compound	system	method	remark	result
Si(110):H with one Si–H bond per top-layer atom	tetrakis(ethylmethylamido)hafnium adsorbed, 1.25 nm² cell	transition-state theory on ωB97M-V//r²SCAN+rVV10	not checked against measurements; crowded by its periodic images	Arrhenius E$_{des}$ for intact molecular desorption at 250 °C 0.76 eV; 150 °C rate constant for desorption as the intact molecule, as log10(k/s⁻¹) 9.8; 250 °C rate constant for desorption as the intact molecule, as log10(k/s⁻¹) 11.6; 350 °C rate constant for desorption as the intact molecule, as log10(k/s⁻¹) 12.7
non-crystalline Si$_{3}$N$_{4}$ with 4.3 surface NH$_{2}$ and 4.3 surface NH per square nanometer	reaction N-H* + Ru(EtCp)2 → N-Ru(EtCp)* + EtCpH (Ru(EtCp)2 = bis(ethylcyclopentadienyl)ruthenium) at a full inhibitor layer of (3-aminopropyl)triethoxysilane (bound by APTES → SiC9H22NO3* + H*; 1.7 per nm²), 1.16 nm² cell	r²SCAN+rVV10	an unconfirmed saddle; one patch of a glass that a learned potential made; the reference layer relaxed to a lower form; the slab has a lower form	interatomic distance between the reacting hydrogen and carbon atoms at the transition state 1.31 Å; interatomic distance between the reacting ruthenium and nitrogen atoms at the transition state 2.15 Å; interatomic distance between the reacting nitrogen and hydrogen atoms at the transition state 1.39 Å; shortest reacting Ru–C distance at the TS (of 5) 2.22 Å; longest reacting Ru–C distance at the TS (of 5) 3.30 Å
bare NiAl(110) slab	reaction [C6H6N]* + Ru(EtCp)2 → EtCp* + [C6H6N]Ru(EtCp) (Ru(EtCp)2 = bis(ethylcyclopentadienyl)ruthenium) at a full inhibitor layer of aniline (bound by aniline → C6H6N* + ½ H2; 4.3 per nm²), 0.92 nm² cell, gas at 10 Pa	transition-state theory on rev-vdW-DF2//r²SCAN+rVV10	not checked against measurements; a structure isn't fully relaxed; a surface atom is drawn up, over an unknown barrier; from a constrained structure, not a true saddle; the final products' energy is unknown; with estimated vibrations	log10 of the net rate per site in s⁻¹ at 150 °C, ignoring competing reactions -54.7; log10 of the net rate per site in s⁻¹ at 250 °C, ignoring competing reactions -44.3; log10 of the net rate per site in s⁻¹ at 350 °C, ignoring competing reactions -37.2
clean tungsten (110) surface	reaction C4H9S* + NH3 → BuSH + NH2* at a full inhibitor layer of butanethiol (bound by BuSH → C4H9S* + ½ H2; 6.1 per nm²), 1.48 nm² cell, gas at 10 Pa	transition-state theory on optB88-vdW//r²SCAN+rVV10	r2SCAN+rVV10 missed its lab check on layers' densities and losses; includes a rearrangement of the surface	Arrhenius activation energy of the reaction from the adsorbed state at 250 °C 1.21 eV; log10 of the rate constant from the adsorbed state in s⁻¹ at 250 °C 1.5
NH/TiN(111) (1 ML, adsorbed at the next-layer N sites)	reaction N-H* + MoOCl4 → N-MoCl4(OH)*, 0.93 nm² cell, gas at 10 Pa	transition-state theory on rev-vdW-DF2//r²SCAN+rVV10	this method missed its lab check on sticking probabilities; crowded by its periodic images; the adsorbed molecule is an ion	log10 of the rate constant from the adsorbed state in s⁻¹ at 250 °C -0.9
clean ruthenium (0001) surface	reaction Rh(acac)3 → C15H20O6Rh* + H* (by C-H scission; Rh(acac)3 = tris(acetylacetonato)rhodium), 1.57 nm² cell	rev-vdW-DF2//r²SCAN+rVV10	r2SCAN+rVV10 missed its lab check on barriers; crowded by its periodic images; the adsorbed molecule has a nearly broken bond	reaction barrier from the adsorbed state 0.87 eV
amorphous SiO$_{2}$ with 4.1×10¹⁴ OH/cm²	reaction O-[C3H9Si]* + AlHMe2 → O-AlHMe* + [C3H9Si]Me (AlHMe2 = hydridodimethylaluminium) at a full inhibitor layer of (dimethylamino)trimethylsilane (bound by SiMe3(NMe2) + H* → SiC3H9* + C2H7N; 2.8 per nm²), less one molecule per cell,, 1.45 nm² cell	rev-vdW-DF2//r²SCAN+rVV10	not checked against measurements; one patch of a glass that a learned potential made; the slab has a lower form	apparent activation energy relative to the separated reactants 0.82 eV; reaction barrier from the adsorbed state 1.65 eV; ΔE, separated reactants → adsorbed products -0.30 eV; overall energy change of reaction from isolated reactants to isolated products -0.52 eV
clean molybdenum (110) surface	reaction MoO2Cl2 → MoO2Cl2* (between the inhibitors) at a full inhibitor layer of octylphosphonic acid (bound by OctPO3H2 → PC8H18O3* + ½ H2; 5.9 per nm²), less one molecule per cell,, 1.54 nm² cell, gas at 10 Pa	transition-state theory on rev-vdW-DF2//r²SCAN+rVV10	not checked against measurements; a product has no bond to the surface, and might desorb; from a constrained structure, not a true saddle; other bonds change too; the reference layer relaxed to a lower form; the top may be a constrained point on the way into the layer; with estimated vibrations	decadic logarithm of the reverse reaction rate constant, k in s⁻¹, at 400 °C -9.2
bare Cu(111) against amorphous HfO$_{2}$ having 6.7 F·nm⁻²	initial uptake of (cyclopentadienyl)tris(dimethylamido)hafnium with no inhibitor, precursor at 10 Pa	transition-state theory on r²SCAN+rVV10 (no better than guessing on published processes)	this method missed its lab check on sticking probabilities; first steps on ideal surfaces, not a film's selectivity; one patch of a glass that a learned potential made; the limits are for a further step that takes 1 s or no time; the slab has a lower form; this approach missed its lab check on selectivity; uptake on Cu(111) may be too high; uptake on fluorinated HfO2 may be too high	lower bound of the common logarithm of the ratio of the uptake rate on Cu(111) to that on fluorinated HfO$_{2}$ at 350 °C -0.8; log10 uptake-rate ratio Cu(111) / fluorinated HfO$_{2}$, upper limit, at 350 °C 1.0
clean copper (111) surface	reaction [C4H9S]* + AlH3(NMe3) → H* + [C4H9S]AlH2(NMe3) (AlH3(NMe3) = trihydrido(trimethylamine)aluminium) at a full inhibitor layer of butanethiol (bound by BuSH → C4H9S* + ½ H2; 6.1 per nm²), less one molecule per cell,, 1.48 nm² cell, gas at 10 Pa	transition-state theory on optB88-vdW//r²SCAN+rVV10	not checked against measurements; with estimated vibrations	activation energy from the local Arrhenius slope for gaseous product desorption at 250 °C 1.56 eV; base-10 logarithm of the product desorption rate constant in s⁻¹ at 250 °C 4.1
amorphous HfO$_{2}$ with 6.7×10¹⁴ OH/cm²	ZrCl4 adsorbed on a full inhibitor layer of butanethiol (bound by BuSH + OH* → C4H9S* + H2O; 3.3 per nm²), less one molecule per cell,, 1.19 nm² cell	optB88-vdW//r²SCAN+rVV10	not checked against measurements; one patch of a glass that a learned potential made	ΔE$_{ads}$ for the molecularly adsorbed state (negative = stable) -1.72 eV
bare TaN(100), cubic phase, distorted	MoCl5 adsorbed on a full inhibitor layer of pyridine (bound by pyridine → C5H4N* + ½ H2; 5.2 per nm²), 1.54 nm² cell	rev-vdW-DF2//r²SCAN+rVV10	not checked against measurements; the adsorbed precursor is ionized, so this holds only at about one per cell; the ideal slab's distortion is peculiar to this cell; the reference layer relaxed to a lower form	ΔE$_{ads}$ for the molecularly adsorbed state (negative = stable) -2.05 eV
native cobalt oxide, modelled as wurtzite CoO(0001) with 5.7 bridging OH/nm²	reaction [C4H9O3P]* + MoCl5 → Cl* + [C4H9O3P]MoCl4* at a full inhibitor layer of butylphosphonic acid (bound by BuPO3H2 → PC4H10O3* + H*; 2.8 per nm²), less one molecule per cell,, 1.40 nm² cell, gas at 10 Pa	transition-state theory on rev-vdW-DF2//r²SCAN+rVV10	not checked against measurements; a lower path may exist; an electron may have moved between the precursor and the surface; from a constrained structure, not a true saddle; in the adsorbed product the ligand only bridges to the surface; its electronic state is in doubt; the product can fall back, so it assumes a further step that takes 1 s; the reference layer relaxed to a lower form; the top may be a constrained point on the way into the layer; this method nearly closes the oxide's gap; with estimated vibrations	log10 of the net rate per site in s⁻¹ at 250 °C, ignoring competing reactions 0.9; log10 of the net rate per site in s⁻¹ at 400 °C, ignoring competing reactions -1.0; log10 of the net rate per site in s⁻¹ at 550 °C, ignoring competing reactions -3.2
hydroxylated rutile SnO$_{2}$(110) with terminal and bridging OH at 4.7 and 4.7 per nm² respectively	RuO4 adsorbed, 1.29 nm² cell	r²SCAN+rVV10	not checked against measurements; sensitive to the slab's thickness	ΔE$_{ads}$ for the molecularly adsorbed state (negative = stable) -0.49 eV
Si$_{0.5}$Ge$_{0.5}$(100) surface in which each Si–Ge dimer has OH on Si and H on Ge, with the OH alternating between the two sides of the row	tetrakis(dimethylamido)hafnium adsorbed, 1.22 nm² cell	optB88-vdW//r²SCAN+rVV10	not checked against measurements; one random arrangement of the alloy	ΔE$_{ads}$ for the molecularly adsorbed state (negative = stable) -1.18 eV
bare amorphous Al2O3	reaction Ru(tmm)(CO)3 → Ru(tmm)(CO)2* + CO (Ru(tmm)(CO)3 = tricarbonyl(trimethylenemethane)ruthenium) at a full inhibitor layer of (dimethylamino)trimethylsilane (bound by SiMe3(NMe2) → SiC4H12N* + CH3*; 0.9 per nm²), 1.11 nm² cell, gas at 10 Pa	transition-state theory on ωB97M-V//r²SCAN+rVV10	not checked against measurements; an unconfirmed saddle; one patch of a glass that a learned potential made; the separated products may be too high; with estimated vibrations	log10 of the net rate per site in s⁻¹ at 150 °C, ignoring competing reactions -7.2; log10 of the net rate per site in s⁻¹ at 250 °C, ignoring competing reactions -5.9; log10 of the net rate per site in s⁻¹ at 350 °C, ignoring competing reactions -5.1